Formula	System	Functional	Mean anion displacement relative to the cations [Å]	Path-averaged dynamical charge of the anion [e]
polar orthorhombic Hf0.5Zr0.5O2 (space group Pca2_1) with 6.25% of the cations replaced by Ca and 12.5% by Nb	mechanically free, single SQS configuration Hf13Zr13Nb4Ca2O64, uniform polarization flip, spacer layers turn polar and polar layers turn into spacers	r²SCAN+rVV10	0.573	-1.98
tellurium-doped HfO2 in the polar Pca2_1 phase, Te on 3.12% of cation sites	0 GPa, one Hf31TeO64 quasirandom supercell, spatially uniform +P to −P switching, cross-plane oxygen motion through Pbcm	r²SCAN+rVV10	0.698	-2.07
polar orthorhombic Hf0.5Zr0.5O2 whose cation sites are 3.12% La and 3.12% Al, with 1.56% of the O sites vacant to compensate	0 GPa, one Hf15Zr15LaAlO63 quasirandom supercell, spatially uniform +P to −P switching, cross-plane oxygen motion through Pbcm	r²SCAN+rVV10	0.712	-2.02
polar orthorhombic (Pca21) ZrO2 with Gd on 6.25% of the cation sites and compensating vacancies on 1.56% of the O sites	(001) film at +2% biaxial strain, one quasi-random Zr30Gd2O63 cell, uniform polarization reversal with the polar and spacer layers swapping roles	r²SCAN+rVV10	0.482	-1.90
polar orthorhombic (Pca2_1) HfO2, Mo on 12.5% of cation sites, compensating cation vacancies on 6.25% of cation sites	0 GPa, one Hf26Mo4O64 quasirandom supercell, spatially uniform +P to −P switching, cross-plane oxygen motion through Pbcm	r²SCAN+rVV10	0.803	-2.03
cerium-doped HfO2 in the polar Pca2_1 phase, Ce on 6.25% of cation sites	(111) thin film, in-plane biaxial strain +1%, one Hf30Ce2O64 quasirandom supercell, homogeneous ferroelectric switching along the polar/spacer layer-exchange path	r²SCAN+rVV10	0.543	-1.93
orthorhombic Pca2₁ ZrO2	(111) film, +3% biaxial strain, homogeneous switching via Pbcm with O crossing the cation planes	r²SCAN+rVV10	0.804	-2.03
cation–anion codoped Pca2₁ HfO2 (Nb on 6.25% of cation sites, N on 3.12% of anion sites)	0 GPa, one Hf30Nb2O62N2 quasirandom supercell, spatially uniform +P to −P switching, cross-plane oxygen motion through Pbcm	r²SCAN+rVV10	0.684	-2.04